r2SCAN gives strontium gallium fluoride (SrGaF6) in Fm-3m, no. 225 a magnetic moment of 0.12 μB/atom.

r2SCAN predicts that copper antimonide (Cu8Sb) in I4/mmm, no. 139 has a bulk modulus B of 141 GPa.

r2SCAN gives barium neodymium bismuth oxide (Ba2NdBiO6) in C2/m, no. 12 a conduction-band effective mass of 0.44 m₀.

r2SCAN predicts that beta-TiFeH in Pmma has a plasma frequency of 3.86 eV, a square root of the mean-square Fermi velocity of 3.85 ×10⁵ m/s, a figure of merit ρ0λ of 13.8 ×10⁻¹⁶ Ω m², a minimum plasma energy ħω_p of 3.57 eV, a max. plasma freq. of 4.08 eV and a figure of merit ρλ along the optimal transport axis of 12.1 ×10⁻¹⁶ Ω m².

r2SCAN gives FeNbN in P4/nmm a N-site Vzz of 1.50 ×10²¹ V/m², a nitrogen electric field gradient (EFG) asymmetry parameter of 0.00, an unsigned quadrupole coupling constant (QCC) of N of 0.742 MHz and a highest ν_NQR(N) of 0.557 MHz.

r2SCAN + SOC gives calcium lead sulfide (CaPb2S3) in Immm, no. 71 an electronic band gap at the r2SCAN+SOC level of 1.04 eV.

r2SCAN gives NbIrZn intermetallic in P-62m, no. 189 a second-order elastic constant C11 of 364 GPa, a second-order elastic constant C12 of 186 GPa, a second-order elastic constant C13 of 152 GPa, a second-order elastic constant C33 of 297 GPa and a second-order elastic constant C44 of 60.0 GPa.

r2SCAN gives IrPdAl2 in P4/mmm a total DOS at the Fermi energy calculated with SOC of 0.30 per eV per atom.

r2SCAN gives bloedite (Na2Mg(SO4)2·4H2O) an electron mass 17° off the c-axis of 0.51 m₀ and an electron mass transverse to that direction of 0.54 m₀.

r2SCAN + SOC predicts that copper magnesium tin telluride (Cu2MgSnTe4) in Pmn21, no. 31 has a VB spin splitting of 0.00 meV, a VB spin-splitting coefficient α of 0.11 eV Å and a spin splitting of the conduction band of 11 meV.

r2SCAN shifted to the HSE06 gap gives promethium terbium sulfide (PmTbS3) in Pnma, no. 62 (remark: 4f levels left out) a calculated onset energy in excess of the band gap Eg of 0.53 eV, an absorption threshold for vertical transitions at α = 10 μm⁻¹ of 3.02 eV, a linear absorption coefficient (direct transitions, 589 nm) of 1.0 per μm and a theoretical maximum power conversion efficiency of a 0.5 μm thick solar cell from direct absorption of 13.2 %.

GW (G0W0@r2SCAN) predicts that ordered GaAs0.25P0.75 in P-43m, no. 215 has a calculated Eg^dir of 2.09 eV, a quasiparticle renormalization factor Z at the VBM of 0.78, a renormalisation factor Z at the conduction-band minimum of 0.80, a calculated band gap in the presence of spin-orbit coupling of 2.04 eV and a calculated minimum direct band gap with spin-orbit coupling of 2.04 eV. In the lab, GaAs0.25P0.75 (alloy, F-43m) shows a band gap of 2.12 eV (300 K, indirect, single-crystal epitaxial film, optical measurement).